1. intermetallic BaNiCu2 in R3m: r²SCAN+rVV10 DOS within ~0.4 eV of EF 0.558 states/eV per atom
2. ScZrTaO6 in P42nm, (100) surface, 9.6 Å film: HSE06 ionisation energy 8.8 eV
3. Ta4W5Mo in P4/mmm: PET-MAD-S 1.6 (machine-learned potential) C44 74.23 GPa, VRH Poisson's ratio 0.337, longitudinal sound speed in the polycrystalline material 4.054 km/s, polycrystalline shear wave velocity 2.011 km/s, Debye temperature from elastic constants 263.3 K
4. intermetallic TiMn3Ir2Al2 in P-4m2, point defect Ta_Ti, 1 in 4: MACE-MPA-0 (machine-learned potential) substitution energy E_sub 0.5 eV
5. InGa4AsSb4 (11-20) in R3m, 8.6 Å film: HSE06 (remark: doubtful: it includes the strain energy of another functional's geometry) γ_surf 0.4 J m-2
6. intermetallic RuNiCuAl2 (1 0 0) in I4mm, 5.9 Å film: r2SCAN γ_surf 2.5 J m-2
7. GeSi7C7Sn in P3m1, point defect In_Si (site 4 of 7), 1 in 21: r²SCAN-L (remark: doubtful: it includes the strain energy of another functional's geometry) substitution energy E_sub -0.1 eV
8. SrGe2I6, neutral point defect Vac_I (next to 1 Ge and 2 Sr) in a sheet, 27-atom cell, from the pure elements: GAM (remark: doubtful: it includes the strain energy of another functional's geometry) defect formation energy 2.4 eV
9. Zr4TiN5 (zirconium titanium nitride) in I4/m, neutral point defect Vac_Zr, 30-atom cell: HSE06 DOS within ~0.4 eV of EF 0.205 states/eV per atom
10. intermetallic Mo4Cr9 in R-3m: PET-OMat-S (machine-learned potential) Voigt–Reuss–Hill shear modulus 61.36 GPa, Young's modulus (Voigt–Reuss–Hill average) 168.8 GPa, C11 316.6 GPa, C12 191.4 GPa, C13 170.2 GPa, C33 328.8 GPa
11. Ba2CN2Br2 (0 1 0) in C2/m, 4.6 Å film: r²SCAN+SOC calculated band gap 3.6 eV
12. Ni2B in Pnma, (001) surface, 6.2 Å film: MS1 DOS within ~0.2 eV of EF 0.555 states/eV per atom
13. HgGeF6 in R-3, point defect Cl_F, 1 in 24: HSE06 calculated largest gap near EF 3.983 eV, calculated HOMO-LUMO gap 3.983 eV
14. Sc5P4O in I4, point defect Ta_Sc (13-fold site), 20% Ta: SOGGA DOS within ~0.4 eV of EF 0.456 states/eV per atom
15. orthorhombic GdNiO3: r2SCAN volume per atom 11 Å³/atom
16. intermetallic Fe3Pt4Ni2 (1 0 0) in C2/m, 7.8 Å film: EAM (force field) γ_surf 2.6 J m-2
17. intermetallic Mg3ZnIn2 (1 1 0) in P4/mmm, 8.9 Å film: PBEsol work function 3.9 eV
18. InSb2S4F, point defect Ge_Sb (5-fold site) in a sheet, 1 in 8: r2SCAN (remark: doubtful) conduction band minimum below the vacuum level 5.0 eV
19. MgPd4In3 in I4/mmm, Al substituting for Mg, 1 in 4: r2SCAN (remark: doubtful) substitution energy E_sub 0.0 eV
20. TaNbCrRu in P4mm, (110) surface, 4.4 Å film: PBEsol work function 4.5 eV
21. Zr6ZnSb2 (zirconium zinc antimonide) in P-62m, (10-10) surface, 6.6 Å film: MACE-MPA-0 (machine-learned potential) γ_surf 1.3 J m-2
22. LaCO in C2/m, P substituting for C, 1 in 8: DD-RSH-CAM calculated largest gap near EF 1.945 eV, calculated HOMO-LUMO gap 1.797 eV, total spin moment ms of the cell 1 μB, highest spin magnetic moment among all atomic sites 0.237 μB
23. YSc2Al3N6 (yttrium scandium aluminum nitride) in P-3m1, neutral point defect Vac_Sc, 48-atom cell, from the pure elements: r²SCAN+rVV10 defect formation energy 9.9 eV
24. Ba4AgAs (barium silver arsenide) in P2/m: r2SCAN DOS within ~0.4 eV of EF 0.937 states/eV per atom
25. K2TiRuO6 (potassium titanium ruthenium oxide) in Fm-3m, neutral point defect Ru_Ti, 40-atom cell, from the pure elements: HSE06 (remark: doubtful: it includes the strain energy of another functional's geometry) defect formation energy 6.5 eV
26. intermetallic PtCu3Al3 in R3m, neutral point defect Pt_Al (next to 6 Al and 6 Cu), 28-atom cell, from the pure elements: PET-OMat-S (machine-learned potential) defect formation energy -1.2 eV
27. Sr2SnO4 in P42/ncm, Ir substituting for Sn, 1 in 4: HSE06 a-axis lattice constant 5.733 Å, lattice parameter c 12.43 Å, average of the 6 shortest interatomic distances from the doping site 2.011 Å, relative change in volume per atom -1.631 %
28. intermetallic BaPdCuGa (11-20) in R3m, 4.4 Å film: WC DOS within ~0.2 eV of EF 0.304 states/eV per atom
29. Sb2CrS6 in P-1: M06-SX highest spin magnetic moment among all atomic sites 3.166 μB
30. Hf2Ta4Si3Ge in Amm2: PBEsol formation energy -0.7 eV atom⁻¹
31. SnSi3Ge4 in Pm: HSE06 calculated largest gap near EF 0.740 eV, calculated HOMO-LUMO gap 0.740 eV
32. ZrTa2C3 (zirconium tantalum carbide) in C2/c, (0 1 0) surface, 14.3 Å film: r2SCAN γ_surf 3.3 J m-2